Computed values

crystal; system; theory; remark; result
Σ49 (9-14)[11-2] symmetric tilt grain boundary in fcc Al; -; LAK + Landauer transport; the same calculation in r2SCAN missed its lab check; "specific resistance (resistance × area) 0.385 fΩ m²; R̄ 34.9 %; G/A (Landauer) 0.9068 ×10¹⁵ S/m²"
the Ta-terminated rock-salt TaN(111) / CsCl-type NiAl(110) junction; listed from the bottom up, matched at 11:8 surface cells, strained by up to 1.8%, each crystal's close-packed rows turned from the last one's by 8°; LAK + Landauer transport; "the same calculation in r2SCAN missed its lab check on sharp joins of pure metals; an idealized interface"; "specific resistance (resistance × area) 1.62 fΩ m²; average reflection probability for electrons incident from the lower TaN 75.1 %; mean electron reflection probability for incidence from the upper NiAl 59.7 %; G/A (Landauer) 0.4150 ×10¹⁵ S/m²"
hcp Ru(0001) / melt-quenched TiN (thickness ≈ 10 Å) / hcp Ru(0001) trilayer; mean across 3 small structures, listed from the bottom, parallel close-packed rows; r2SCAN + Landauer transport; "this method missed its lab check on sharp joins of pure metals; a learned potential made the glass"; specific resistance (resistance × area) 4.13 fΩ m²
Σ37 (610)[001] symmetric tilt grain boundary in bcc W; -; r2SCAN + Landauer transport; "this method missed its lab check; may not be converged"; "specific resistance (resistance × area) 0.723 fΩ m²; R̄ 38.9 %; G/A (Landauer) 0.5386 ×10¹⁵ S/m²"
hcp-Ru(0001)/CsCl-type-RuAl(110) interface; stacking listed from the bottom, 15:8 coincidence supercell, up to 2% strain, close-packed rows aligned; r2SCAN + Landauer transport; "this method missed its lab check on sharp joins of pure metals; an idealized interface; it has moments that may be an artifact"; "specific resistance (resistance × area) 1.14 fΩ m²; 1 − T̄ for electrons incident from the lower Ru (T̄ = mean transmission probability) 66.8 %; mean electron reflection probability for incidence from the upper RuAl 59.1 %; G/A (Landauer) 0.5533 ×10¹⁵ S/m²"
Ir (fcc)/CuAl (C2/m) interface in the (111)/(010) orientation; bottom layer named first, 21:2 surface-cell coincidence, residual strain ≤ 1.6%, close-packed rows at 3° to those of the preceding crystal; LAK + Landauer transport; "the same calculation in r2SCAN missed its lab check on sharp joins of pure metals; an idealized interface"; "specific resistance (resistance × area) 1.43 fΩ m²; 1 − T̄ for electrons incident from the lower Ir (T̄ = mean transmission probability) 78.5 %; mean electron reflection probability for incidence from the upper CuAl 36.2 %; G/A (Landauer) 0.4008 ×10¹⁵ S/m²"
Ta (bcc)/Cu (fcc) heterojunction with (110)/(111) interface planes; layer sequence from the bottom, lattice-matched with 10:14 surface cells, maximum strain of 1.6%, close-packed rows rotated 9° from the crystal below, about 25% of atoms randomly exchanged between the two boundary planes, most stable of 3 small samples; LAK + Landauer transport; "the same calculation in r2SCAN missed its lab check on sharp joins of pure metals; the mixing is imposed, and needn't be stable"; "specific resistance (resistance × area) 1.16 fΩ m²; 1 − T̄ for electrons incident from the lower Ta (T̄ = mean transmission probability) 68.0 %; mean probability of electron backscattering into the upper Cu for incidence from that side 53.2 %; G/A (Landauer) 0.5232 ×10¹⁵ S/m²"
the hcp Ru(0001) / 12.3 Cl atoms per nm² / hcp Ru(0001) junction; listed from the bottom up, close-packed rows parallel; LAK + Landauer transport; "the same calculation in r2SCAN missed its lab check on sharp joins of pure metals; an idealized interface; tunneling, so only an order of magnitude"; "specific resistance (resistance × area) 262 fΩ m²; R̄ 99.8 %; G/A (Landauer) 0.003814 ×10¹⁵ S/m²"
asymmetric 27.8° grain boundary (2 -8 7)/(-10 4 1) (Σ13) in CsCl-type IrAl; -; PBEsol+SOC + Landauer transport; "the same calculation in r2SCAN missed its lab check on pure metals' clean boundaries; a form of nearly equal energy has another resistance; may not be converged"; "specific resistance (resistance × area) 7.64 fΩ m²; average reflection probability R for electrons incident from the (2 -8 7) grain 69.9 %; average reflection probability R for electrons incident from the (-10 4 1) grain 70.7 %; G/A (Landauer) 0.09205 ×10¹⁵ S/m²"
Mo(110)/NbSi2(0001) contact (bcc Mo, C40 NbSi2); bottom layer named first, 11:4 surface-cell coincidence, residual strain ≤ 2.4%, close-packed rows at 11° to those of the preceding crystal; PBEsol + Landauer transport; "the same calculation in r2SCAN missed its lab check on sharp joins of pure metals; an idealized interface"; "specific resistance (resistance × area) 2.13 fΩ m²; 1 − T̄ for electrons incident from the lower Mo (T̄ = mean transmission probability) 78.6 %; mean electron reflection probability for incidence from the upper NbSi2 29.9 %; G/A (Landauer) 0.2542 ×10¹⁵ S/m²"
the MnP-type NiSi(010) / 4 atomic planes of hcp Ti(0001) / bcc W(110) junction; listed from the bottom up, matched at 3:12:13 surface cells, strained by up to 2.9%, each crystal's close-packed rows turned from the last one's by 13° then 0°; r2SCAN + Landauer transport; "this method missed its lab check on sharp joins of pure metals; an idealized interface"; "specific resistance (resistance × area) 4.78 fΩ m²; average reflection probability for electrons incident from the lower NiSi 73.1 %; mean probability of electron backscattering into the upper W for incidence from that side 81.2 %; G/A (Landauer) 0.1612 ×10¹⁵ S/m²"
the Σ13 (431)[-111] symmetric tilt grain boundary in bcc Mo; -; r2SCAN + Landauer transport; "this method missed its lab check; may not be converged"; "specific resistance (resistance × area) 0.805 fΩ m²; R̄ 48.7 %; G/A (Landauer) 0.6055 ×10¹⁵ S/m²"
asymmetric 44.4° grain boundary (1 -11 5)/(-1 -1 1) (Σ21) in fcc Rh; -; r2SCAN + Landauer transport; this method missed its lab check; "specific resistance (resistance × area) 0.437 fΩ m²; average reflection probability R for electrons incident from the (1 -11 5) grain 51.6 %; average reflection probability R for electrons incident from the (-1 -1 1) grain 48.4 %; G/A (Landauer) 1.144 ×10¹⁵ S/m²"
the fcc Ir(111) / one sheet of graphene / fcc Ir(111) junction; listed from the bottom up, matched at 13:16:13 surface cells, strained by up to 0.2%, each crystal's close-packed rows turned from the last one's by 14° then 14°, the two leads aligned, taking the sheet's zigzag rows; r2SCAN + Landauer transport; "this method missed its lab check on sharp joins of pure metals; an idealized interface; a layer is distorted or partly rebuilt; a lower structure may exist"; "specific resistance (resistance × area) 2.28 fΩ m²; R̄ 81.2 %; G/A (Landauer) 0.3557 ×10¹⁵ S/m²"
Σ11 (113)[1-10] symmetric tilt grain boundary in rock-salt ZrN; -; r2SCAN + Landauer transport; "this method missed its lab check on pure metals' clean boundaries; may not be converged"; "specific resistance (resistance × area) 4.95 fΩ m²; R̄ 84.6 %; G/A (Landauer) 0.1710 ×10¹⁵ S/m²"
bcc W/CsCl-type RuSi interface with contact planes W(110)//RuSi(110); bottom layer named first, 11:6 surface-cell coincidence, residual strain ≤ 2.1%, close-packed rows at 9° to those of the preceding crystal; r2SCAN + Landauer transport; "this method missed its lab check on sharp joins of pure metals; an idealized interface"; "specific resistance (resistance × area) 4.50 fΩ m²; 1 − T̄ for electrons incident from the lower W (T̄ = mean transmission probability) 81.8 %; mean electron reflection probability for incidence from the upper RuSi 57.8 %; G/A (Landauer) 0.1551 ×10¹⁵ S/m²"